Calculated properties

According to DFT (r2SCAN), hexagonal RbNaHg4 (P6/mmm) has a N(E_F) with SOC of 0.47 per eV per atom.
According to DFT (r2SCAN), monoclinic Ca3Au2Sn4 (C2/m) has a bare intraband plasma frequency ħω_p of 3.66 eV, a minimum principal-axis bare plasma energy ħω_p,min of 2.93 eV, a lowest plasmon frequency of 12.45 eV, a negative of the ratio of the real to the imaginary part of the permittivity at 633 nm of 0.04, a fraction of incident sunlight absorbed by an opaque specimen of 41 % and a daylight transmittance of a 10 nm film of 19 %.